Computed values

Ni2PdPtSi2 [P21/m, no. 11], superlattice, 2/2 stacking | r²SCAN | mean interatomic distance between palladium and its 13 nearest neighbouring atoms 2.772 angstrom | mean interatomic distance between platinum and its 13 nearest neighbouring atoms 2.778 angstrom
Pt3Rh3Mg4In2 [P4/mmm, no. 123], superlattice, 1/1 stacking | PBEsol (remark: doubtful) | N(E) within ~0.4 eV of E_F 0.270 states/eV per atom